α-Al2O3, interstitial aluminum, charge -2, spin 1/2, about C3 symmetry, nucleus: O with 3 Al at 1.75 to 1.80 Å, 2.96 Å from the atom with the most spin, mean of 3 alike by DFT-HSE06 (remark: the state is in doubt) => principal component of A(¹⁷O) with the smallest absolute value -33.7 MHz, intermediate-magnitude principal value of the ¹⁷O hyperfine tensor -34.0 MHz, largest-magnitude principal value of the ¹⁷O hyperfine tensor -55.1 MHz, core-polarisation term of the isotropic ¹⁷O HFCC 4.93 MHz
α-quartz SiO2 in P3221, B on Si's site next to a vacancy of O, charge 0, spin 1/2, about C1 symmetry, nucleus: O with 1 B at 1.36 Å and 1 Si at 1.61 Å, 3.95 Å from the atom with the most spin by DFT-HSE06 => principal component of A(¹⁷O) with the smallest absolute value -2.56 MHz, intermediate-magnitude principal value of the ¹⁷O hyperfine tensor -2.58 MHz, largest-magnitude principal value of the ¹⁷O hyperfine tensor -5.76 MHz, core-polarisation term of the isotropic ¹⁷O HFCC 0.63 MHz
Si2N2O in Cmc21, carbon at the nitrogen position neighboring carbon at the nitrogen position, charge +1, spin 1/2, about C1 symmetry, nucleus: O with 2 Si at 1.61 to 1.63 Å, 2.82 Å from the atom with the most spin by DFT-HSE06 (remark: this charge is never the stable one) => principal component of A(¹⁷O) with the smallest absolute value 2.33 MHz, intermediate-magnitude principal value of the ¹⁷O hyperfine tensor 2.61 MHz, largest-magnitude principal value of the ¹⁷O hyperfine tensor -10.1 MHz, core-polarisation term of the isotropic ¹⁷O HFCC 3.20 MHz
monoclinic HfO2 in P21/c, Ti on Hf's site, charge -2, spin 1, about C1 symmetry, nucleus: O with 3 Hf at 2.09 to 2.18 Å and 1 Ti at 2.29 Å, 2.29 Å from the atom with the most spin by DFT-HSE06 => principal component of A(¹⁷O) with the smallest absolute value 0.86 MHz, intermediate-magnitude principal value of the ¹⁷O hyperfine tensor 1.71 MHz, largest-magnitude principal value of the ¹⁷O hyperfine tensor 2.71 MHz, core-polarisation term of the isotropic ¹⁷O HFCC 0.14 MHz
HfZrO4 in Pc, C on O's site, polar orthorhombic phase, Hf and Zr in alternate (001) planes, charge +1, spin 1/2, on the O site with 2 Hf and 2 Zr at a mean 2.19 Å, about C1 symmetry, nucleus: O with 2 Zr at 2.04 to 2.27 Å and 1 Hf at 2.08 Å, 2.57 Å from the atom with the most spin by DFT-HSE06 (remark: this charge is never the stable one) => principal component of A(¹⁷O) with the smallest absolute value -13.1 MHz, intermediate-magnitude principal value of the ¹⁷O hyperfine tensor -13.4 MHz, largest-magnitude principal value of the ¹⁷O hyperfine tensor -31.7 MHz, core-polarisation term of the isotropic ¹⁷O HFCC 4.59 MHz
wurtzite ZnO, zinc monovacancy neighboring silicon at the zinc position, charge +1, spin 1/2, about C1 symmetry, nucleus: O with 3 Zn at 2.00 to 2.01 Å, with the most spin by DFT-HSE06 => principal component of A(¹⁷O) with the smallest absolute value 71.3 MHz, intermediate-magnitude principal value of the ¹⁷O hyperfine tensor 71.5 MHz, largest-magnitude principal value of the ¹⁷O hyperfine tensor -309 MHz, core-polarisation term of the isotropic ¹⁷O HFCC 109 MHz
bixbyite In2O3, zinc at the indium position, charge 0, spin 1/2, on the In site with 6 O at a mean 2.19 Å, about C2 symmetry, nucleus: O with 1 Zn at 2.10 Å and 3 In at 2.22 to 2.42 Å, with the most spin, mean of 2 alike by DFT-HSE06 (remark: a lower, rearranged state exists) => principal component of A(¹⁷O) with the smallest absolute value 18.0 MHz, intermediate-magnitude principal value of the ¹⁷O hyperfine tensor 18.8 MHz, largest-magnitude principal value of the ¹⁷O hyperfine tensor -192 MHz, core-polarisation term of the isotropic ¹⁷O HFCC 61.5 MHz
MgO in Fm-3m, vacancy of Mg next to a vacancy of O, charge +1, spin 1/2, about C4v symmetry, nucleus: O with 5 Mg at 2.14 to 2.24 Å, with the most spin by DFT-HSE06 => principal component of A(¹⁷O) with the smallest absolute value 72.1 MHz, intermediate-magnitude principal value of the ¹⁷O hyperfine tensor 72.1 MHz, largest-magnitude principal value of the ¹⁷O hyperfine tensor -282 MHz, core-polarisation term of the isotropic ¹⁷O HFCC 99.0 MHz
InGaZnO4 in P2/m, nitrogen at the oxygen position neighboring aluminum at the gallium position, Ga and Zn ordered in rows, charge +2, spin 1/2, on the O site with 2 Ga and 2 Zn at a mean 1.99 Å, about Cs symmetry, nucleus: O with 1 N at 1.37 Å, 1 Al at 2.04 Å and 1 In at 2.23 Å, 1.37 Å from the atom with the most spin by DFT-HSE06 => principal component of A(¹⁷O) with the smallest absolute value 23.8 MHz, intermediate-magnitude principal value of the ¹⁷O hyperfine tensor 26.4 MHz, largest-magnitude principal value of the ¹⁷O hyperfine tensor -155 MHz, core-polarisation term of the isotropic ¹⁷O HFCC 49.8 MHz
β-Ga2O3 in C2/m, tungsten at the gallium position, charge +2, spin 1/2, on the Ga site with 6 O at a mean 2.00 Å, about Cs symmetry, nucleus: O with 3 Ga at 1.91 to 2.12 Å and 1 W at 2.07 Å, 2.07 Å from the atom with the most spin, mean of 2 alike by DFT-HSE06 => principal component of A(¹⁷O) with the smallest absolute value 3.10 MHz, intermediate-magnitude principal value of the ¹⁷O hyperfine tensor 3.66 MHz, largest-magnitude principal value of the ¹⁷O hyperfine tensor -8.08 MHz, core-polarisation term of the isotropic ¹⁷O HFCC 1.50 MHz
anatase TiO2 in I41/amd, iron at the titanium position, charge -1, spin 5/2, about D2d symmetry, nucleus: O with 2 Ti at 1.88 to 1.95 Å and 1 Fe at 1.98 Å, 1.98 Å from the atom with the most spin, mean of 4 alike by DFT-HSE06 => principal component of A(¹⁷O) with the smallest absolute value -11.4 MHz, intermediate-magnitude principal value of the ¹⁷O hyperfine tensor -12.3 MHz, largest-magnitude principal value of the ¹⁷O hyperfine tensor -17.9 MHz, core-polarisation term of the isotropic ¹⁷O HFCC 2.29 MHz
monoclinic ZrO2 in P21/c, interstitial oxygen, charge -1, spin 1/2, about C1 symmetry, nucleus: O with 3 Zr at 2.06 to 2.12 Å, 4.46 Å from the atom with the most spin by DFT-HSE06 (remark: this charge is never the stable one) => principal component of A(¹⁷O) with the smallest absolute value -2.01 MHz, intermediate-magnitude principal value of the ¹⁷O hyperfine tensor -2.17 MHz, largest-magnitude principal value of the ¹⁷O hyperfine tensor -11.0 MHz, core-polarisation term of the isotropic ¹⁷O HFCC 2.35 MHz
zircon-type HfSiO4, boron at the silicon position, charge +1, spin 1, about C2v symmetry, nucleus: O with 1 B at 1.55 Å and 2 Hf at 2.32 to 2.46 Å, with the most spin, mean of 2 alike by DFT-HSE06 (remark: a lower, rearranged state exists) => principal component of A(¹⁷O) with the smallest absolute value 37.7 MHz, intermediate-magnitude principal value of the ¹⁷O hyperfine tensor 37.9 MHz, largest-magnitude principal value of the ¹⁷O hyperfine tensor -154 MHz, core-polarisation term of the isotropic ¹⁷O HFCC 54.1 MHz